Simulation summary

trigonal GaAlPSb [P3m1, no. 156] / DFT-r2SCAN / formation enthalpy -0.30 eV/atom
hexagonal VCu$_3$ [P6$_3$/mmc, no. 194] / DFT-r2SCAN (remark: not the ground state) / formation enthalpy 0.16 eV/atom
TaNb2Co2Al7 [Cm] / SCAN (remark: doubtful: it includes the strain energy of another functional's geometry) / formation enthalpy -0.24 eV/atom
rhombohedral NiCu$_5$ [R32, no. 155] / DFT-HSE06 / formation enthalpy 0.05 eV/atom
hexagonal SrGa$_2$P$_2$ [P6$_3$/mmc, no. 194] / DFT-r2SCAN / formation enthalpy -0.78 eV/atom
CoInSn [F-43m] / DFT-PBEsol / formation enthalpy -0.06 eV/atom
orthorhombic Ru$_6$Pd$_5$Ni [Immm, no. 71] / r2SCAN+rVV10 (remark: doubtful: it includes the strain energy of another functional's geometry) / formation enthalpy 0.29 eV/atom
Ta3Nb2CN4 [P3m1] / DFT-HSE06 / formation enthalpy -1.10 eV/atom